Computed values

Formula  System  Theory  Remark  Result
Sb-doped Si3Ge (P-4m2, 2.08% of Si sites substituted, 7.5×10²⁰ cm⁻³)  ordered alloy, periodic array of neutral dopants, site beside 2 Si and 2 Ge, at the undoped r2SCAN lattice, site symmetry mm2, no spin-orbit coupling  TASK on r2SCAN geometries  not checked against measurements; another form is close in energy, and other methods may prefer it  number of free electrons per dopant 1
Gd-doped wurtzite AlN with Gd on 8.33% of cation sites  (0001) film, biaxial strain ε = 0%, one quasi-random cation arrangement in an Al44Gd4N48 cell  DFT-LDA  not checked against measurements  lattice constant a 3.151 Å; lattice constant c 4.999 Å
a single Al adatom at an A step (with a square microfacet) of Ru(0001)  -  RPBE  -  energy at the step's foot relative to the terrace -1.087 eV
a parallel bilayer of BN in Ab Bc stacking  at -2% biaxial strain, sites lettered from the bottom, anions in capitals  rev-vdW-DF2 with spin-orbit coupling  not checked against measurements  mean electrostatic potential at the upper layer's atoms minus the lower's 117.5 mV